{"compound": "Si(001)-(2×1):Cl", "system": "reaction BH3(g) + Cl* → BH2* + HCl(g) (exchange with a surface group; the two bonds swap partners) at a surface Si atom, simulation cell of area 2.36 nm²", "method": "r2SCAN+rVV10", "TS bond length of the new B-Si bond [angstrom]": 2.18, "TS bond length of the new H-Cl bond [angstrom]": 1.71, "TS bond length of the scissile B-H bond [angstrom]": 1.52, "TS bond length of the scissile Si-Cl bond [angstrom]": 2.87, "lower bound on the magnitude of the unstable-mode frequency at the transition state [1/cm]": 880}